Hf3NbO8 (P-4m2) was studied in DFT-LDA (remark: doubtful), where its D(E) averaged from about 0.4 eV below to about 0.4 eV above EF equals 0.259 states/eV per atom.
Within r2SCAN meta-GGA, orthorhombic Ru₃IrO₈ (Cmmm) ((010) biaxial strain, ε∥ = +2%, ε⊥ = 0) is found to have a D(E) averaged from about 0.4 eV below to about 0.4 eV above EF of 0.513 states/eV per atom, a strain energy per atom of 18.29 meV atom⁻¹ and an average in-plane stress (σxx + σyy)/2 (tensile > 0) of 13.79 GPa.
trigonal Ga₅SbSe₂Te₇ (P3m1) was studied in r2SCAN+rVV10, where its D(E) averaged from about 0.4 eV below to about 0.4 eV above EF equals 0.327 states/eV per atom.
Within DFT-LDA, orthorhombic Pt₂NiAg₂Cu₇ (Pmm2) (+1% isotropic strain within the (001) plane) is found to have a D(E) averaged from about 0.4 eV below to about 0.4 eV above EF of 0.459 states/eV per atom, a strain energy per atom of 1.140 meV atom⁻¹ and an average in-plane stress (σxx + σyy)/2 (tensile > 0) of 1.487 GPa.
Within DFT (PBEsol), tetragonal Sb₂Se₈I (I422) is found to have a D(E) averaged from about 0.4 eV below to about 0.4 eV above EF of 0.428 states/eV per atom.
Within DFT (PBEsol), tetragonal ScCo₄Al₈ (I4/mmm) (-1.6% isotropic strain within the (110) plane) is found to have a D(E) averaged from about 0.4 eV below to about 0.4 eV above EF of 0.649 states/eV per atom, a strain energy per atom of 6.815 meV atom⁻¹ and an average in-plane stress (σxx + σyy)/2 (tensile > 0) of -5.127 GPa.
Within LAK, monoclinic Nb₃MoS₅Se₃ (Pm) (remark: doubtful) is found to have a D(E) averaged from about 0.4 eV below to about 0.4 eV above EF of 0.584 states/eV per atom.
Within DFT-LDA, hexagonal ZrCo₆Ge₃Si₃ (P6̄m2) (under an applied pressure of 6 GPa) is found to have a D(E) averaged from about 0.4 eV below to about 0.4 eV above EF of 0.665 states/eV per atom.